DFT results

When La2Pd5Ag [I4/mmm] is calculated with DFT (r2SCAN), the mean Bader basin volume (La) is 18.5 Å³, the mean Bader basin volume (Pd) is 19.3 Å³ and the mean Bader basin volume (Ag) is 18.5 Å³.

When the 193Ir Mössbauer spectrum of Co1 Ir5 [Cmmm, orthorhombic] is calculated with DFT (r2SCAN), the mean isomer shift against Ir metal is 0.28 mm/s.

We ran DFT (r2SCAN) on F8 Sn1 Y2 [C2/m, monoclinic] and found that its nearest neighbours (Y–F) is 2.24 Å and its nearest neighbours (Sn–F) is 2.41 Å.

We ran DFT (r2SCAN) on Al2 Cu3 Ti1 [P63/mmc, hexagonal] and found that its bulk modulus is 139 GPa.

We ran DFT (r2SCAN) on Al1 Ga1 La1 Pt2 [I-4m2, tetragonal] and found that its permittivity at 633 nm (ε1) is -9.5 and its permittivity at 633 nm (ε2) is 10.

When Al3 Cu2 Pd2 [R-3m, rhombohedral] is calculated with DFT (r2SCAN), the interband ε2 (0.5 eV) is 29, the interband ε2 (0.75 eV) is 11, the interband ε2 (1 eV) is 5.7, the interband ε2 (1.25 eV) is 4.1, the interband ε2 (1.5 eV) is 3.1 and the interband ε2 (2 eV) is 2.4.

We ran hybrid DFT (HSE06) on LaGeBO5 [P31] and found that its calculated band gap is 6.1 eV.

When Au1 K4 P2 Rb1 [P63/mmc, hexagonal] is calculated with r²SCAN+SOC, the valence spin splitting is 0.00 meV, the valence spin splitting coefficient α is 0.00 eV Å, the conduction spin splitting is 0.00 meV and the conduction spin splitting coefficient α is 0.00 eV Å.

We ran DFT (r2SCAN) on P3 S2 Te1 Y6 [C2/m, monoclinic] and found that its wavelength (dip in reflectance) is 650 nm and its reflectance (dip in reflectance) is 9 %.

When Cu1 Pt9 Sb2 [P4/mmm, tetragonal] is calculated with DFT (r2SCAN), the states at the Fermi level is 0.50 per eV per atom.

When Ge1 Ni1 O6 Sb1 [P-31c, trigonal] is calculated with r²SCAN+U, the magnetic moment is 0.0 μB per atom.

We ran DFT (r2SCAN) on Cs1 O8 Ru2 [R-3m, rhombohedral] and found that its mean interband ε2 from 800 to 2500 nm is 0.01.

When Br2 Cs2 F2 Hg1 [I4/mmm, tetragonal] is calculated with r²SCAN+rVV10, the energy above hull is 0.0 meV/atom, the cohesive energy is 2.98 eV/atom, the density is 5.53 g/cm³ and the formation energy with spin-orbit coupling is -1.967 eV/atom.

We ran r²SCAN+rVV10 shifted to the HSE06 gap on FrCmCl4 [P-1, triclinic] and found that its onset of direct absorption at 1 per μm is 6.03 eV, its calculated onset above band gap is 0.13 eV, its onset of direct absorption at 10 per μm is 6.17 eV, its direct absorption at 589 nm is 0.00 per μm and its efficiency of an ideal solar cell 0.5 μm thick by direct absorption is 0.0 %.

When La2 Pt3 Si4 Zn1 [P-4m2, tetragonal] is calculated with DFT (r2SCAN), the quadrupole coupling size (Zn) is 11.4 MHz and the highest NQR line (Zn) is 3.43 MHz.

When Rb3YPu2O9 [P3m1] is calculated with r²SCAN shifted to the HSE06 gap, the refractive index at 589 nm (across c) is 2.29 and the refractive index at 589 nm (along c) is 2.31.

When Sr7Ge3N2 [Cmmm] is calculated with DFT (r2SCAN), the reflectance (450 nm) is 36 %, the reflectance (550 nm) is 37 %, the reflectance (633 nm) is 37 % and the reflectance (650 nm) is 38 %.

When As2 Fr1 Pa1 [R-3m, rhombohedral] is calculated with r²SCAN+rVV10, the calculated band gap is 1.2 eV.

When Ba1 O5 Se2 [C2/c, monoclinic] is calculated with r²SCAN+rVV10, the formation energy is -1.6 eV per atom.

We ran DFT (r2SCAN) on BaMg4Sn8 [I4/mmm] (remark: metallic, and in good metals electrons carry most of the heat) and found that its bulk over shear modulus is 8.27, its longitudinal sound speed is 3.00 km/s, its transverse sound speed is 0.97 km/s, its mean sound speed is 1.10 km/s, its Debye temperature is 110 K and its minimum lattice thermal conductivity is 0.31 W/(m K).

We ran hybrid DFT (HSE06) on C10H11ClO4S [P21, monoclinic] and found that its calculated least direct gap is 5.05 eV and its calculated band gap with spin-orbit coupling is 5.04 eV.

We ran DFT (r2SCAN) on K3(SeO4)F [I4/mcm] and found that its distance to the next valence band is 0.00 eV.

When Mg4 Y1 [I4/m, tetragonal] is calculated with DFT (r2SCAN), the bulk modulus is 40 GPa.

When Ag2 Ge1 S4 Sr1 [I222, orthorhombic] is calculated with DFT (r2SCAN), the electron mass (along a) is 0.20 m_e, the electron mass (along b) is 0.28 m_e and the electron mass (along c) is 0.45 m_e.